FePd6Au (I41/amd) was studied in r²SCAN, where its mass density equals 12.33 g cm⁻³, its formation energy with respect to competing phases equals 26 meV atom⁻¹, its cohesive energy per atom equals 4.19 eV per atom and its D(E_F) equals 0.62 per eV per atom. Ta2S5 (C2/c) was studied in r²SCAN+rVV10, where its mass density equals 5.96 g cm⁻³, its formation energy with respect to competing phases equals 158 meV atom⁻¹ and its cohesive energy per atom equals 5.49 eV per atom. Within r²SCAN, Ca2OSe (R-3m) is found to have a mass density of 3.76 g cm⁻³, a formation energy with respect to competing phases of 221 meV atom⁻¹ and a cohesive energy per atom of 4.93 eV per atom. ZnGa2O2 (P21/c) was studied in r²SCAN, where its mass density equals 6.27 g cm⁻³, its formation energy with respect to competing phases equals 78 meV atom⁻¹, its cohesive energy per atom equals 3.90 eV per atom and its D(E_F) equals 0.08 per eV per atom.